Calculated properties

Al<sub>2</sub>FeCa<sub>2</sub>Si<sub>3</sub>O<sub>13</sub> (P2<sub>1</sub>/m) by r2SCAN+U → electrons per atom (filled shells, O 2p) 5.2, band centre from the valence band top (filled shells, O 2p) -2.94 eV
MoTbO4F (P21/c) by r2SCAN meta-GGA → electrons per atom (filled shells, F 2p) 5.6, band centre from the valence band top (filled shells, F 2p) -2.34 eV
ZrTi3Zn (Cmcm) by r2SCAN meta-GGA → electrons per atom (filled shells, Zr 4d) 3.6, band centre from the Fermi level (filled shells, Zr 4d) -1.47 eV, electrons per atom (filled shells, Ti 3d) 2.9, band centre from the Fermi level (filled shells, Ti 3d) -1.12 eV, electrons per atom (filled shells, Zn 3d) 9.9, band centre from the Fermi level (filled shells, Zn 3d) -7.20 eV
Ga<sub>2</sub>Ag<sub>7</sub>Mg<sub>3</sub> (I4/mmm) by r2SCAN meta-GGA → electrons per atom (filled shells, Ag 4d) 9.8, band centre from the Fermi level (filled shells, Ag 4d) -5.33 eV, electrons per atom (filled shells, Ga 4s) 1.5, band centre from the Fermi level (filled shells, Ga 4s) -6.55 eV, electrons per atom (filled shells, Ga 4p) 3.1, band centre from the Fermi level (filled shells, Ga 4p) -3.12 eV